Simulation summary

formula  symmetry  system  functional  remark  result
CoAl6Ge2  P-62m  P-62m order with 50% unlike pairs  TASK  -  electronic DOS in a window of about ±0.4 eV centered on the Fermi energy 0.190 states/eV per atom
monoclinic Cu<sub>4</sub>SiGeTe<sub>6</sub>  Cm, no. 8  -  PBEsol  -  atomic volume 26 Å³/atom
rhombohedral HgZn<sub>5</sub>S<sub>4</sub>Te<sub>2</sub>  R3, no. 146  -  PBEsol  -  atomic volume 23 Å³/atom
hexagonal BaGe<sub>3</sub>O<sub>4</sub>  P-62c, no. 190  +1.6% biaxial strain in the (10-10) plane  GW (G0W0@HSE06)  -  calculated electronic band gap 3.8 eV
rhombohedral Mg<sub>4</sub>RhPd<sub>2</sub>Ag  R-3m, no. 166  +3% biaxial strain in the (0001) plane  PBEsol  -  atomic volume 16 Å³/atom
Ag2ZnSnSTe3  Cm, No. 8  (001) biaxial strain, ε∥ = +2%, ε⊥ = 0  HSE06  -  calculated E<sub>g</sub>^dir 0.393 eV
C4H8N3O4P  P1  at 1.5 GPa  LMBJ  doubtful  direction-averaged hole mass m<sub>h</sub> (harmonic mean) 5.411 m₀
triclinic C<sub>2</sub>H<sub>8</sub>ClNOSi  P-1, no. 2  -  rVV10  -  formation enthalpy -0.4 eV/atom
orthorhombic Ba<sub>2</sub>Ga<sub>2</sub>O<sub>5</sub>  Ima2, no. 46  on the lattice of Ba2In2O5  HSE06  -  calculated electronic band gap 1.9 eV
AlGaV2O8  Cm  -  HSE06  -  calculated E<sub>g</sub>^dir 3.792 eV
Cu2MgCl4  Aem2  -  r2SCAN  doubtful: it includes the strain energy of another functional's geometry  energy per atom referenced to the I-42m atomic arrangement 19.79 meV atom⁻¹
orthorhombic Tl<sub>2</sub>Al<sub>3</sub>P<sub>3</sub>S<sub>3</sub>  Pmm2, no. 25  -  PET-OMat-S (machine-learned potential)  -  minimum optical phonon frequency ω<sub>min</sub> at the Γ point (imaginary modes negative) 16.47 cm^-1